DFT results

## Zn-Hf co-doped wurtzite AlN with 16.7% Zn and 16.7% Hf on the cation sites, ε = +1% (biaxial), (0001) film, Al32Zn8Hf8N48 SQS supercell, collective wurtzite-to-wurtzite inversion via the layered-hexagonal geometry
DFT-r2SCAN results
remark: not checked against measurements
barrier height for polarization switching: 262.4 meV per formula unit
reaction energy of polarization switching, E_final − E_initial, without dopant rearrangement: -7.6 meV per formula unit
Psp (half the switching charge along c): 115.0 μC cm⁻²

## monoclinic HfO2, H_i–S_O, O site with 3 Hf ligands, mean bond length 2.08 Å, net spin moment 1 μB when the charge is 0 and 0 μB when it is -1
DD-r²SCAN results
remark: one charge is never the lowest (negative U); such values missed their lab check
full width at half maximum of the emission band at 0 K for electron capture at charge 0: 0.61 eV

## Si, Te_Si–Sb_Si, μ_tot(q = +2) = 1 μB, μ_tot(q = +1) = 0 μB
HISS results
remark: it has rearranged away from the named sites; the pair isn't bound at some charges; this method missed its lab check
E(2+/+) - E_VBM: 0.46 eV
E_CBM - E(2+/+): 0.96 eV

## CN4Si2 (space group Aea2), Be_C
r²SCAN with HSE06 band edges results
zero-phonon energy for hole capture at a centre of charge -2: 3.14 eV
relaxation energy E_rel (hole capture, initial charge -2): 0.88 eV
average phonon energy ⟨ħω⟩ for hole trapping at a defect of charge -2: 68 meV
crossing-point barrier for nonradiative multiphonon hole capture by the center in charge state -2: 1.44 eV
full width at half maximum of the emission band at 300 K for hole capture at charge -2: 0.62 eV

## CH3 adsorbed on Ru(0001) precovered with 1.3 (Cp) per nm², 1.59 nm² cell
optB88-vdW//rev-vdW-DF2 results
remark: the same calculation in rev-vdW-DF2 missed its lab check on clean surfaces; the clean surface's cell may differ in width
adsorption energy relative to that on the clean surface (positive = destabilized): 0.09 eV

## Co(acac)2 adsorbed on Co/Si-terminated CoSi(100) precovered with 1.9 acac per nm², 1.56 nm² cell, acac: acetylacetonate
rev-vdW-DF2 results
Bader net charge Q_ads: -0.03 e
ΔΦ (after minus before adsorption): -0.05 eV
highest-frequency harmonic mode of the adsorbate: 3108 1/cm

## In segregated at the Σ5 (210)[001] symmetric tilt grain boundary in fcc Ir, 1 solute atom per 0.83 nm²
DFT-PBEsol results
remark: only its sign in r2SCAN was checked against measurements; the fracture surfaces are metastable
Rice-Wang strengthening energy per solute atom (positive = strengthening, negative = embrittling), solute in its most stable site on either fracture surface: -1.81 eV

## amorphous oxide with a metal composition of In:Ga:Zn = 2:3:1, O atom (bonded to 1 In and 2 Ga; 3.04 Å from the defect) at interstitial H (charge -1; as a hydroxyl; nearest metals Ga at 2.6 Å, Ga at 2.6 Å, Ga at 2.8 Å, Ga at 3.4 Å and Zn at 3.4 Å)
DFT-r2SCAN results
remark: not checked against measurements; a learned potential made the glass; it may ionize in a larger cell; metals trap two of the electrons, and in HSE06 such forms are almost never as stable as charge +1; without the cell's charged background, about 0.2 eV higher per unit of positive charge; with the core hole its sign may differ
initial-state O 1s core-level binding energy shift relative to the O average in the defect-free film: -0.54 eV
ΔEB(O 1s, initial state) with respect to the same site in the defect-free cell: -0.47 eV

## gas-phase reaction W(NH2)3Br2 + NH3 → W(NH2)4Br + HBr
ωB97X-D3(BJ) results
reaction entropy change ΔS at 298 K and a pressure of 1 bar: 12.4 J/(mol K)
ΔZPVE from reactants to products: -12.6 kJ mol⁻¹

## SeZn (space group F-43m), under (111)[11-2] shear, all other stress components relaxed
DFT-r2SCAN results
length of the most stretched Zn–Se bond at 0% shear strain: 2.454 Å
length of the most stretched Zn–Se bond at 1.4% shear strain: 2.454 Å
length of the most stretched Zn–Se bond at 3.5% shear strain: 2.456 Å
length of the most stretched Zn–Se bond at 7% shear strain: 2.458 Å
length of the most stretched Zn–Se bond at 10.5% shear strain: 2.462 Å
length of the most stretched Zn–Se bond at 14% shear strain: 2.468 Å

## monoclinic Ga2O3, Mg_Ga–Cl_O, charge +1, spin 1/2, on the O site with 3 Ga at a mean 1.91 Å and the Ga site with 6 O at a mean 2.00 Å, about C1 symmetry, nucleus: Mg with 5 O at 1.95 to 2.17 Å and 1 Cl at 2.40 Å, part of the defect, 2.17 Å from the atom with the most spin
DFT-HSE06 results
remark: the isotropic part lacks core polarization
magnesium-25 hyperfine interaction along the principal axis of weakest coupling: 1.26 MHz
²⁵Mg principal hyperfine coupling constant of intermediate magnitude: 2.07 MHz
largest-magnitude principal value of the ²⁵Mg hyperfine tensor: 2.09 MHz

## sapphire (Al2O3), V_Al–Hf_Al, charge +1, spin 3/2, about C1 symmetry, nucleus: Al with 6 O at 1.83 to 1.96 Å, 3.71 Å from the atom with the most spin
DD-PBE0 on HSE06 geometries results
remark: the ground state is unsure; the isotropic part lacks core polarization
a_iso(²⁷Al): -12.8 MHz
²⁷Al anisotropic hyperfine constant b (A∥ = a + 2b): -0.42 MHz

## 4H-SiC(0001)–H (one H per topmost Si) after Cl substitution at 3.1 sites per nm², lateral cell area of 0.98 nm²
r²SCAN+rVV10 results
remark: on the hexagonally stacked one of this polytype's two terraces
avg. Bader partial charge, added Cl on 1 Si: -0.78 e
average Cl-Si distance for added Cl with 1 bonded Si neighbors: 2.068 Å

## Cl(ads) on TaSi2(10-12) (Si termination, F precoverage 15.7 nm⁻²), simulation cell of 1.53 nm² in the surface plane
r²SCAN+rVV10//rev-vdW-DF2 results
remark: the same calculation in rev-vdW-DF2 missed its lab check on clean surfaces; the surface itself rearranges; the layer rearranges into a lower form than its reference; the search may have missed a lower arrangement of the layer; may include a further rebuilding of the surface
adsorption energy ΔE_ads (exothermic negative): -2.67 eV
adsorption energy relative to that on the clean surface (positive = destabilized): 1.06 eV

## monoclinic O2Zr, V_O–Ta_Zr, charge -1, on the O site with 4 Zr at 2.15 to 2.27 Å, atom: Ta with 6 O at 2.01 to 2.22 Å, part of the defect
r²SCAN ΔSCF results
remark: such values missed their lab check, which had only other elements; the frozen core may make Ta's shifts 10 to 20% too large
ΔEB(Ta 4f) relative to Ta_Zr (q = +1): -3.15 eV
Ta 4f initial-state CLS vs. Ta_Zr (q = +1): -2.25 eV
final-state contribution to the Ta 4f core-level shift relative to Ta on the Zr site in charge state +1: -0.90 eV

## ClF3 adsorbed on fluorinated bixbyite In2O3(111) with 3.4 bridging F per nm², non-dissociative adsorption, θ = 0.56 nm⁻²
rev-vdW-DF2//r²SCAN+rVV10 results
remark: not checked against measurements; partly dissociated, with a bond stretched by over 18%; at best metastable, as a reacted form is lower in r2SCAN+rVV10
adsorbate binding energy Eb (more negative = stronger binding): -1.30 eV

## SiO2 model cluster Si(OH)3-OSiH3 at the first transition state of its silicon–oxygen bond cleavage by H3PO4 in aqueous medium, 2 further explicit waters, etchant at 1 mol/L, associative path; at this point: Si-O forms
ωB97M-V/SMD//B3LYP-D4 results
remark: a structure keeps a stray imaginary mode
Wiberg bond index of the Si–O bond to the leaving group: 0.65
IAO charge on the central Si atom: 1.90 e
IAO partial charge of the leaving oxygen atom: -1.04 e
Wiberg bond index (WBI) for the incipient Si–O bond: 0.25

## MeCpPtMe3 + clean Pd(111) adsorption system, non-dissociative adsorption, θ = 0.95 nm⁻²
vdW-DF2 results
remark: the same calculation in r2SCAN+rVV10 missed its lab check
adsorbate binding energy Eb (more negative = stronger binding): -0.82 eV

## the reaction Cu(P(CH3)3)(Cp)* → Cu(P(CH3)3)* + (Cp)* on Al-terminated θ-CuAl2(001) precovered with 15.9 Al per nm², 1.83 nm² cell
rev-vdW-DF2 results
remark: this method missed its lab check on clean surfaces' barriers; the saddle has no imaginary mode on a rigid slab; the saddle is mainly another motion than the bond's breaking
apparent activation energy relative to the gas-phase reactant: -1.77 eV
ΔΔE_TS (covered − clean, each vs. gas phase): -0.04 eV

## AlN, K_Al, μ_tot(q = +2) = 0 μB, μ_tot(q = +1) = 1 μB
HISS results
remark: the spin is unsure; may be a broken-symmetry spin state; such values missed their lab check
energy released on relaxing charge state +2 from the equilibrium geometry of charge state +1 to its own: 0.89 eV
Huang–Rhys factor in charge state +2, starting from the geometry of charge state +1: 13
effective vibrational energy ħΩ of the charge +2 state along the +2/+1 configuration coordinate: 60 meV
energy released on relaxing charge state +1 from the equilibrium geometry of charge state +2 to its own: 0.91 eV
Huang–Rhys factor in charge state +1, starting from the geometry of charge state +2: 13
effective vibrational energy ħΩ of the charge +1 state along the +2/+1 configuration coordinate: 64 meV

## H* on Al-terminated Al3Ti(110) pre-covered with 21.4 H nm⁻², simulation cell of 1.4 nm² in the surface plane
rev-vdW-DF2 results
remark: the surface itself rearranges
nearest surface Al distance from adsorbate H: 1.60 Å

## rutile O2Ti, Mn_Ti, μ_tot(q = -1) = 4 μB, μ_tot(q = -2) = 5 μB
DFT-HSE06 results
remark: the carrier changes its orbital on the way; depends on the cell's size; such barriers missed their lab check, and real ones can be far lower
nonradiative electron capture barrier in the Marcus approximation, charge state -1 before capture: 0.01 eV

## single Au adatom at a type-A step edge (square microfacet) of Hf(0001)
r²SCAN+rVV10 results
remark: the slab's magnetism may be an artefact
adatom energy at the step bottom relative to the terrace: -0.479 eV

## amorphous Ga-Zn oxide (Ga:Zn = 1:2), O atom (bonded to 2 Ga and 1 Zn; 1.89 Å from the defect) at interstitial H (charge +1; as a hydroxyl; nearest metals Zn at 2.3 Å, Zn at 2.4 Å, Ga at 2.5 Å, Zn at 2.5 Å and Zn at 2.5 Å)
LAK on r²SCAN geometries results
remark: such values missed their lab check; a learned potential made the glass
¹⁷O quadrupole coupling constant (C_Q): 5.03 MHz